Computed values

| compound | symmetry | theory | result |
|---|---|---|---|
| rhombohedral Tl2BaO2 | R-3m, #166 | r2SCAN+rVV10 | bulk modulus B 38 GPa |
| trigonal Rb6O2Se | P31m, #157 | r2SCAN+rVV10 | minimum Rb–O interatomic distance 2.74 Å; minimum Rb–Se interatomic distance 3.35 Å |
| rhombohedral HfTiC2 | R-3m, #166 | DFT (r2SCAN) | volume-normalised absorption cross-section of a small spherical particle in water over 400–700 nm 14 μm²/μm³; volume-normalised absorption cross-section of a small spherical particle in water over 700–1350 nm 6.4 μm²/μm³ |
| Ca2Pt3AlSi4 | P-4m2 | DFT (r2SCAN) | unscreened Drude ħω_p 5.17 eV; lowest unscreened intraband plasma energy over electric-field directions 3.90 eV; energy of the lowest-lying plasmon 17.03 eV; localised surface plasmon Q factor (−ε1/ε2) for 633 nm light 0.52; αs (opaque sample) 40 %; VLT (10 nm film) 42 % |
| tetragonal ZrTiPd2Cu2In2 | P-4m2, #115 | DFT (r2SCAN) | average partial charge on zirconium by Bader partitioning 1.58 e; average partial charge on titanium by Bader partitioning 1.42 e; average partial charge on palladium by Bader partitioning -1.16 e; average partial charge on copper by Bader partitioning -0.49 e; average partial charge on indium by Bader partitioning 0.16 e |
| monoclinic Sc3HfZr | C2/m, #12 | DFT (r2SCAN) | V/N 23.9 Å³/atom |
| La3BiO2 | I4/mmm | DFT (r2SCAN) | La 5d contribution to N(EF) in states per eV per La atom 0.95; La 4f contribution to N(EF) in states per eV per La atom 0.16; Bi 6s contribution to N(EF) in states per eV per Bi atom 0.021; Bi 6p contribution to N(EF) in states per eV per Bi atom 0.11; O 2p contribution to N(EF) in states per eV per O atom 0.040 |
| PuRhP | P63/mmc | DFT (r2SCAN) | net spin moment 0.00 μ_B/atom |
| triclinic KPbO2 | P-1, #2 | DFT (r2SCAN) | 3p orbital population per K atom (occupied states) 6.0; VBM-referenced center of mass of the occupied K 3p partial DOS -12.41 eV; 6s orbital population per Pb atom (occupied states) 1.3; VBM-referenced center of mass of the occupied Pb 6s partial DOS -6.42 eV; 6p orbital population per Pb atom (occupied states) 1.1; VBM-referenced center of mass of the occupied Pb 6p partial DOS -2.61 eV |
| tetragonal ScIr3Al2 | P4/mmm, #123 | DFT (r2SCAN) | elastic constant C11 371 GPa; elastic constant C12 109 GPa; elastic constant C13 199 GPa; elastic constant C33 247 GPa; elastic constant C44 121 GPa; elastic constant C66 121 GPa |
| Ta2VW5 | I4/mmm | DFT (r2SCAN) | unscreened Drude ħω_p 7.16 eV; localised surface plasmon Q factor (−ε1/ε2) for 633 nm light 0.08; αs (opaque sample) 36 %; VLT (10 nm film) 20 %; width of the hyperbolic frequency range 0.00 eV; ⟨ε2^inter⟩ (800–2500 nm) 30 |
| Hf12Al3Sn | P4/mmm | DFT (r2SCAN) | minimum Hf–Al interatomic distance 3.03 Å; smallest hafnium–hafnium separation d_min 3.05 Å; minimum Hf–Sn interatomic distance 3.06 Å |
| hexagonal ZrAgGa | P-62m, #189 | DFT (r2SCAN) | 4d orbital population per Zr atom (occupied states) 3.0; mean energy of the filled zirconium 4d states measured from the Fermi level -1.93 eV; 4d orbital population per Ag atom (occupied states) 9.7; mean energy of the filled silver 4d states measured from the Fermi level -5.43 eV; 4s orbital population per Ga atom (occupied states) 1.2; mean energy of the filled gallium 4s states measured from the Fermi level -6.90 eV |
| rhombohedral Na2TlPbCl6 | R3, #146 | r2SCAN+rVV10 | magnitude of the Tl spin magnetic moment with spin-orbit coupling 0.26 μB |
| rhombohedral MgPd4Ga3 | R-3m, #166 | DFT (r2SCAN) | width of the hyperbolic frequency range 0.00 eV; ⟨ε2^inter⟩ (800–2500 nm) 24 |
| Y2RuSnC | P4/mmm | DFT (r2SCAN) | reflection dip wavelength λ_dip 570 nm; reflectivity at the bottom of the spectral dip 49 % |